We ran r2SCAN+U on YTiO3 (Pnma) and found that its bulk modulus is 144 GPa. In the lab, YTiO3 (GdFeO3-type perovskite, Pnma) shows a bulk modulus of 163 GPa (isothermal, from high-pressure compression).